{"formula": "V₃C₂", "sg": "Cmcm", "case": "O at an interstitial site", "xc": "r2SCAN", "O-induced change in net cell magnetic moment (one atom added) [μ_B]": 0.00}
{"formula": "Zr₁₀Si₃Sb₃", "sg": "P-62m", "case": "O at an interstitial site", "xc": "revTPSS", "O-induced change in net cell magnetic moment (one atom added) [μ_B]": 0.00}
{"formula": "ZrTiAl", "sg": "P6₃/mmc", "case": "O at an interstitial site", "xc": "r2SCAN", "O-induced change in net cell magnetic moment (one atom added) [μ_B]": 1.08}
{"formula": "Y3CoO6", "sg": "Cmc21", "case": "interstitial O", "xc": "r²SCAN+U", "O-induced change in net cell magnetic moment (one atom added) [μ_B]": 0.00}